Calculated properties

Pb3S2Te (#164) (P3m1 order with 17% unlike pairs) was studied in MACE-MPA-0 (machine-learned potential), where its relative energy vs. the P-3m1 ordering with 33% heteroatomic pairs equals 2.744 meV per atom.